First-principles data

| Formula | Space group | Case | Method | Remark | Electronic DOS in a window of about ±0.4 eV centered on the Fermi energy [states/eV per atom] |
|---|---|---|---|---|---|
| rhombohedral Pd₃Mg₄ | R3̄ | Ag incorporated on the Pd sublattice (Ag(Pd)), 1 out of 12 | r²SCAN+rVV10+SOC | doubtful | 0.359 |
| HfZr2TiN4 | P3m1 | Sc substituting for Zr (site 2 of 2), 1 in 8 | DFT (r2SCAN) | - | 0.265 |
| orthorhombic PtW | Amm2 | - | DFT (r2SCAN) | - | 0.550 |
| 1T-titanium(IV) selenide | P3̄m1 | - | OFR2 | - | 0.304 |
| triclinic PdMg₁₁Ca | P1̄ | - | hybrid DFT (HSE06) | - | 0.430 |
| trigonal TiSn₂Te₆ | P3̄1m | - | rev-vdW-DF2 | - | 0.795 |
| HfZrSeTe3 | P1 | - | optPBE-vdW | - | 0.241 |
| orthorhombic Ni₄CoRuTa₂ | Cmmm | - | rev-vdW-DF2 | - | 0.656 |